With AM05, we obtain for AgAu (P4/nmm) (on the lattice of AgIn) a density of electronic states g(E) within roughly 0.2 eV on either side of the Fermi level of 0.313 states/eV per atom.
With revTPSS, we obtain for Ru<sub>2</sub>NiAl<sub>3</sub> (#164) (pressurized to 2.5 GPa) a density of electronic states g(E) within roughly 0.2 eV on either side of the Fermi level of 0.227 states/eV per atom.
With r²SCAN-L, we obtain for fluorite-type PtIn<sub>2</sub> (-2.4% equibiaxial strain in (111)) a density of electronic states g(E) within roughly 0.2 eV on either side of the Fermi level of 0.386 states/eV per atom, an average electron speed at the Fermi level of 11.07 10⁵ m/s, a strain energy of 12.03 meV per atom and a half-trace of the in-plane stress tensor (compression negative) of -3.135 GPa.
Calculations on YAu<sub>2</sub>Ga<sub>3</sub> (#191) with HSEsol yield a density of electronic states g(E) within roughly 0.2 eV on either side of the Fermi level of 0.252 states/eV per atom.
Calculations on hexagonal PdTe (-0.5% equibiaxial strain in (0001)) with rev-vdW-DF2 yield a density of electronic states g(E) within roughly 0.2 eV on either side of the Fermi level of 0.540 states/eV per atom, an average electron speed at the Fermi level of 5.593 10⁵ m/s, a strain energy of 0.498 meV per atom and a half-trace of the in-plane stress tensor (compression negative) of -0.716 GPa.
With AM05, we obtain for Mg<sub>5</sub>Y (#65) (under +3.6% shear between [001] and [100]) a density of electronic states g(E) within roughly 0.2 eV on either side of the Fermi level of 0.606 states/eV per atom.
Calculations on BaMgSi<sub>3</sub> (#119) with r²SCAN+rVV10 yield a density of electronic states g(E) within roughly 0.2 eV on either side of the Fermi level of 0.294 states/eV per atom.
With r²SCAN+rVV10, we obtain for GeSnO (#156) a density of electronic states g(E) within roughly 0.2 eV on either side of the Fermi level of 0.489 states/eV per atom and an average electron speed at the Fermi level of 6.763 10⁵ m/s.
Calculations on Mo2Cu (I4/mmm) with WC yield a density of electronic states g(E) within roughly 0.2 eV on either side of the Fermi level of 1.079 states/eV per atom and an average electron speed at the Fermi level of 2.643 10⁵ m/s.
Calculations on ZrPt2Cu (I4/mmm) with rSCAN yield a density of electronic states g(E) within roughly 0.2 eV on either side of the Fermi level of 0.382 states/eV per atom and an average electron speed at the Fermi level of 5.608 10⁵ m/s.
With HSE06, we obtain for TiTa<sub>2</sub> (#139) (keeping the TiV<sub>2</sub> lattice) a density of electronic states g(E) within roughly 0.2 eV on either side of the Fermi level of 1.270 states/eV per atom and an average electron speed at the Fermi level of 4.761 10⁵ m/s.
Calculations on TiAl<sub>2</sub> (#59) with PBEsol yield a density of electronic states g(E) within roughly 0.2 eV on either side of the Fermi level of 0.704 states/eV per atom, a Drude plasma energy ħω_p averaged over directions of 5.309 eV and a ρ<sub>0λ</sub> averaged over transport directions of 9.732 10⁻¹⁶ Ω m².
With PBEsol+SOC, we obtain for Ti<sub>2</sub>NiAg (#123) a density of electronic states g(E) within roughly 0.2 eV on either side of the Fermi level of 1.248 states/eV per atom.
With r2SCAN, we obtain for CuCoP (#216) (remark: doubtful: a missing or small moment may come from starting with too little spin, or none) a density of electronic states g(E) within roughly 0.2 eV on either side of the Fermi level of 0.774 states/eV per atom and an average electron speed at the Fermi level of 4.668 10⁵ m/s.
Calculations on ScTiO (#129) with r2SCAN yield a density of electronic states g(E) within roughly 0.2 eV on either side of the Fermi level of 0.714 states/eV per atom, a Drude plasma energy ħω_p averaged over directions of 3.936 eV, a bare in-plane plasma frequency ω<sub>p</sub>,ab of 4.086 eV, an unscreened plasma frequency along c of 3.617 eV, a ρ<sub>0λ</sub> averaged over transport directions of 11.36 10⁻¹⁶ Ω m² and a ρλ figure of merit for basal-plane transport of 10.77 10⁻¹⁶ Ω m².
Calculations on Si<sub>4</sub>C<sub>3</sub>Ge (#25) (+2% equibiaxial strain in (001)) with rev-vdW-DF2 yield a density of electronic states g(E) within roughly 0.2 eV on either side of the Fermi level of 0.104 states/eV per atom and a half-trace of the in-plane stress tensor (compression negative) of 5.569 GPa.
With PBEsol, we obtain for Zr<sub>3</sub>IrCuNiAl<sub>3</sub> (#174) a density of electronic states g(E) within roughly 0.2 eV on either side of the Fermi level of 0.356 states/eV per atom, a shear modulus (VRH average) of 72.88 GPa, a Young's modulus (Voigt–Reuss–Hill average) of 188.3 GPa, a stiffness matrix element C11 of 244.2 GPa, a stiffness matrix element C12 of 78.74 GPa and a stiffness matrix element C13 of 130.4 GPa.
With r2SCAN, we obtain for Fe₂ErSi₂ (I4/mmm) ((001)-plane biaxial strain: -2%) (remark: doubtful: it relaxed to a cell whose proportions differ from the given one's by over 8%) a density of electronic states g(E) within roughly 0.2 eV on either side of the Fermi level of 1.291 states/eV per atom, a DOS spin polarization near E<sub>F</sub> of -68.91 %, a maximum spin magnetic moment on a single atom of 2.698 μB, a strain energy of 45.47 meV per atom and a half-trace of the in-plane stress tensor (compression negative) of -3.626 GPa.
With revTPSS, we obtain for Sn<sub>3</sub>Ge<sub>2</sub>C (#119) (uniaxial [001] strain of +1%) a density of electronic states g(E) within roughly 0.2 eV on either side of the Fermi level of 0.157 states/eV per atom.
With optB86b-vdW, we obtain for PbP (#164) (remark: doubtful) a density of electronic states g(E) within roughly 0.2 eV on either side of the Fermi level of 0.543 states/eV per atom.
With LDA, we obtain for HgSbP (#156) a density of electronic states g(E) within roughly 0.2 eV on either side of the Fermi level of 0.297 states/eV per atom and an average electron speed at the Fermi level of 9.712 10⁵ m/s.
With rVV10, we obtain for ZrTi<sub>2</sub>Se<sub>6</sub> (#148) (+3% equibiaxial strain in (0001)) a density of electronic states g(E) within roughly 0.2 eV on either side of the Fermi level of 0.342 states/eV per atom, a strain energy of 14.40 meV per atom and a half-trace of the in-plane stress tensor (compression negative) of 3.210 GPa.
Calculations on Mo3IrAgAl3 (P3m1) with BLYP (remark: doubtful: the average over energy may be far from the value at the Fermi level itself, and can even change the other way) yield a density of electronic states g(E) within roughly 0.2 eV on either side of the Fermi level of 0.637 states/eV per atom.
Calculations on SnCd3SeTe3 (R3m) with PBEsol yield a density of electronic states g(E) within roughly 0.2 eV on either side of the Fermi level of 0.160 states/eV per atom.
Calculations on MgCu<sub>4</sub>S<sub>3</sub>Te<sub>2</sub> (#160) with HSE06 yield a density of electronic states g(E) within roughly 0.2 eV on either side of the Fermi level of 0.594 states/eV per atom.
With HSE06, we obtain for ordered W<sub>0.5</sub>Mo<sub>0.5</sub> (#146) a density of electronic states g(E) within roughly 0.2 eV on either side of the Fermi level of 0.331 states/eV per atom.
With r2SCAN, we obtain for Lu<sub>2</sub>Pd<sub>2</sub>Ge (#71) a density of electronic states g(E) within roughly 0.2 eV on either side of the Fermi level of 0.544 states/eV per atom, a Drude plasma energy ħω_p averaged over directions of 4.078 eV and a ρ<sub>0λ</sub> averaged over transport directions of 15.27 10⁻¹⁶ Ω m².
With LDA, we obtain for WMoRhPt (#47) a density of electronic states g(E) within roughly 0.2 eV on either side of the Fermi level of 0.680 states/eV per atom and an average electron speed at the Fermi level of 4.518 10⁵ m/s.
Calculations on hcp Al (uniaxial [0001] strain of +1.6%) with vdW-DF3-opt1 yield a density of electronic states g(E) within roughly 0.2 eV on either side of the Fermi level of 0.413 states/eV per atom, an average electron speed at the Fermi level of 15.39 10⁵ m/s and a uniaxial stress (+ tensile, − compressive) of 0.544 GPa.
With HSE12s, we obtain for Ag (uniaxial [110] strain of -2%) a density of electronic states g(E) within roughly 0.2 eV on either side of the Fermi level of 0.233 states/eV per atom and an average electron speed at the Fermi level of 16.23 10⁵ m/s.
With PBEsol, we obtain for Ta5V (P4/mmm) (+1.5% uniaxial strain along [110]) a density of electronic states g(E) within roughly 0.2 eV on either side of the Fermi level of 1.432 states/eV per atom, a strain energy of 2.114 meV per atom and a uniaxial stress (+ tensile, − compressive) of 2.521 GPa.
With PBEsol, we obtain for Pd2CoNi (C2/m) a density of electronic states g(E) within roughly 0.2 eV on either side of the Fermi level of 1.168 states/eV per atom, an average electron speed at the Fermi level of 2.746 10⁵ m/s, a DOS spin polarization near E<sub>F</sub> of -72.29 %, a shear modulus (VRH average) of 94.05 GPa, a Young's modulus (Voigt–Reuss–Hill average) of 245.8 GPa and a maximum spin magnetic moment on a single atom of 1.981 μB.